Formula; Space group; Case; Method; Remark; Activation energy of diffusion at a fixed vacancy concentration [eV]
MoN; Pnma, No. 62; vacancy-mediated calcium diffusion, on the Mo site, paired with a V_Mo, axes b < c < a; optB86b-vdW on r2SCAN geometries; "the same calculation in r2SCAN missed its lab check; the perfect host can distort, which makes this less sure; a structure wasn't relaxed in its final electronic state"; 2.67
AlSc; Pm-3m, No. 221; vacancy-mediated tantalum diffusion, on the Sc sublattice, in a pair with one Sc vacancy; optB86b-vdW on r2SCAN geometries; the same calculation in r2SCAN missed its lab check; 1.60
Al3Ti; I4/mmm, No. 139; vacancy-mediated tungsten diffusion, starting from W_Al + V_Al, lowest-energy pair with W moved to the Ti site; RPBE on r2SCAN geometries; "the same calculation in r2SCAN missed its lab check; a lower, disordered structure isn't counted; an upper bound"; 0.83
AlRu; Pm-3m, No. 221; vacancy-mediated chromium diffusion, on the Al sublattice, in a pair with one Al vacancy; RPBE on r2SCAN geometries; "the same calculation in r2SCAN missed its lab check; the vacancy wasn't relaxed in its final electronic state"; 3.21
Ni3Si; Pm-3m, No. 221; vacancy-mediated silver diffusion, on the Ni sublattice, in a pair with one Ni vacancy; DFT-r2SCAN; "this method missed its lab check; an upper bound"; 0.93
Ti3SiC2; P63/mmc; Sb migration by the vacancy mechanism, on Si's site, paired with a vacancy of Si; RPBE on r2SCAN geometries; the same calculation in r2SCAN missed its lab check; 0.62
AlNi; Pm-3m, No. 221; vacancy-mediated rhenium diffusion, on the Ni sublattice, in a pair with one Ni vacancy; DFT-r2SCAN; this method missed its lab check; 3.60
TaB2; P6/mmm, No. 191; vacancy-mediated ruthenium diffusion, on the Ta sublattice, in a pair with one Ta vacancy; optB86b-vdW on r2SCAN geometries; the same calculation in r2SCAN missed its lab check; 4.69
WC; P-6m2; In migration by the vacancy mechanism, on W's site, paired with a vacancy of W; RPBE on r2SCAN geometries; the same calculation in r2SCAN missed its lab check; 3.16
NbN; P-6m2, No. 187; vacancy-mediated indium diffusion, on the N sublattice, in a pair with one N vacancy; DFT-r2SCAN; this method missed its lab check; 2.69
TiRu; Pm-3m, No. 221; vacancy-mediated zirconium diffusion, on the Ti sublattice, in a pair with one Ti vacancy; RPBE on r2SCAN geometries; "the same calculation in r2SCAN missed its lab check; an upper bound"; 2.30
NiSi2; Fm-3m; Zn migration by the vacancy mechanism, on Si's site, paired with a vacancy of Si; RPBE on r2SCAN geometries; "the same calculation in r2SCAN missed its lab check; an upper bound"; 1.40
ZrN; Fm-3m, No. 225; vacancy-mediated lanthanum diffusion, on the Zr sublattice, in a pair with one Zr vacancy; RPBE on r2SCAN geometries; the same calculation in r2SCAN missed its lab check; 3.86
MoSi2; I4/mmm, No. 139; vacancy-mediated antimony diffusion, on the Si sublattice, in a pair with one Si vacancy; DFT-r2SCAN; "this method missed its lab check; may not be converged with the cell's size"; -0.06
IrO2; P42/mnm; Cr migration by the vacancy mechanism, on Ir's site, paired with a vacancy of Ir; DFT-r2SCAN; this method missed its lab check; 4.77
TiC; Fm-3m, No. 225; vacancy-mediated potassium diffusion, on the Ti sublattice, in a pair with one Ti vacancy; PBEsol on r2SCAN geometries; "the same calculation in r2SCAN missed its lab check; an upper bound; a lower path may be missing"; 1.14
MoC; P-6m2, No. 187; vacancy-mediated iridium diffusion, on the Mo sublattice, in a pair with one Mo vacancy; optB86b-vdW on r2SCAN geometries; the same calculation in r2SCAN missed its lab check; 3.03
Al2Au; Fm-3m, No. 225; vacancy-mediated iron diffusion, on the Al sublattice, in a pair with one Al vacancy; RPBE on r2SCAN geometries; "the same calculation in r2SCAN missed its lab check; a lower path may be missing"; 0.74
NbSi2; P6222, No. 180; vacancy-mediated manganese diffusion, on the Nb sublattice, in a pair with one Nb vacancy; RPBE on r2SCAN geometries; "the same calculation in r2SCAN missed its lab check; an upper bound; a lower path may be missing"; 4.36
AlV2C; P63/mmc, No. 194; vacancy-mediated gold diffusion, on the Al sublattice, in a pair with one Al vacancy; PBEsol on r2SCAN geometries; the same calculation in r2SCAN missed its lab check; 0.77
Mo2C; Pbcn, No. 60; vacancy-mediated palladium diffusion, on the Mo site, paired with a V_Mo, axes a < c < b; optB86b-vdW on r2SCAN geometries; the same calculation in r2SCAN missed its lab check; 2.42
Ta2C; P-3m1, No. 164; vacancy-mediated platinum diffusion, on the Ta sublattice, in a pair with one Ta vacancy; PBEsol on r2SCAN geometries; the same calculation in r2SCAN missed its lab check; 1.79
AlOs; Pm-3m, No. 221; vacancy-mediated zinc diffusion, on the Os sublattice, in a pair with one Os vacancy; optB86b-vdW on r2SCAN geometries; "the same calculation in r2SCAN missed its lab check; an upper bound"; 2.69
TiSi; Pnma, No. 62; vacancy-mediated nickel diffusion, on the Si site, paired with a V_Si, axes b < c < a; DFT-r2SCAN; "this method missed its lab check; an upper bound"; 2.77
Ti2AlC; P63/mmc; Au migration by the vacancy mechanism, on Al's site, paired with a vacancy of Al; PBEsol on r2SCAN geometries; the same calculation in r2SCAN missed its lab check; 0.73
RuSi; Pm-3m; Cu migration by the vacancy mechanism, on Si's site, paired with a vacancy of Si; RPBE on r2SCAN geometries; "the same calculation in r2SCAN missed its lab check; may not be converged with the cell's size"; 2.21
AlTi2N; P63/mmc, No. 194; vacancy-mediated hafnium diffusion, on the Al sublattice, in a pair with one Al vacancy; PBEsol on r2SCAN geometries; "the same calculation in r2SCAN missed its lab check; an upper bound"; 0.78
Ti2N; P42/mnm, No. 136; vacancy-mediated indium diffusion, on the Ti sublattice, in a pair with one Ti vacancy; optB86b-vdW on r2SCAN geometries; the same calculation in r2SCAN missed its lab check; 1.16
HfB2; P6/mmm, No. 191; vacancy-mediated zirconium diffusion, on the Hf sublattice, in a pair with one Hf vacancy; PBEsol on r2SCAN geometries; "the same calculation in r2SCAN missed its lab check; may not be converged with the cell's size"; 6.74
ZrC; Fm-3m, No. 225; vacancy-mediated zinc diffusion, on the C sublattice, in a pair with one C vacancy; optB86b-vdW on r2SCAN geometries; the same calculation in r2SCAN missed its lab check; 3.18
AlRh; Pm-3m, No. 221; vacancy-mediated scandium diffusion, on the Al sublattice, in a pair with one Al vacancy; RPBE on r2SCAN geometries; the same calculation in r2SCAN missed its lab check; 2.00
HfN; Fm-3m, No. 225; vacancy-mediated yttrium diffusion, on the Hf sublattice, in a pair with one Hf vacancy; RPBE on r2SCAN geometries; the same calculation in r2SCAN missed its lab check; 4.32